Calculated properties

compound; space group; case; experimental value; functional; remark; calculated Eg [eV]
HfTiI8; P2; +1% uniaxial strain along [100]; -; GLLB-SC; -; 1.77
Ag1 S3 V1; R3c; using the AgNbS3 cell parameters; -; r²SCAN; -; 0.35
K2 Nb1 O6 Ta1; P4/mmm; -; KTa0.5Nb0.5O3 (alloy): band gap 3.6 eV; HSE06@PBE; -; 3.49
4H-Ge; -; (0001)-plane biaxial strain: +2%; -; HSE; doubtful: the step to a band edge, which was taken from another method's bands, may not hold here; 0.00
F4 Pb1 Sn1; C2221; (010)-plane biaxial strain: -1%; unstrained F4 Pb1 Sn1 (fluorite, Fm-3m): band gap 3.5 eV (quenched to room temperature); DFT-LDA; -; 3.04
Hf1 O4 Zr1; P-4m2; (001)-plane biaxial strain: -2.25%; -; GW (G₀W₀@PBE); -; 6.01
Al1 Nb1; Cmme; using the WAl cell parameters; -; GGA-PBEsol; -; 0.00
Mg2 S3 Se1 Zn2; P3m1; +1.6% biaxial strain parallel to (0001), zero out-of-plane strain; -; PBEsol+D3(BJ); -; 1.73
MgMn4S6; R-3; -3.6% biaxial strain in the (0001) plane, other dimensions held; -; GGA-PBE; -; 0.00
Ni3 Pt3 Sn2; P-4m2; -; -; GGA-PBEsol; -; 0.00
W2Se3Te; P-3m1; -; -; HSE06@PBE; -; 0.90
Li2PbMgP2O8; P-3; -; -; DFT-LDA; -; 4.65
S8 Ti1 Zr3; Amm2; -; -; HSE06+D3(BJ)-ATM; -; 1.28
B2 N3 Sb1; Amm2; -; -; DFT-LDA; -; 0.00
CsCl-type MnAu; -; (111)-plane biaxial strain: -1.5%; unstrained MnAu (phase not stated): band gap 0 eV (metallic, no gap); r²SCAN; -; 0.00
NaLiSe2; P63/mmc; on the lattice of NaLiS2; -; r2SCAN+D4; -; 0.73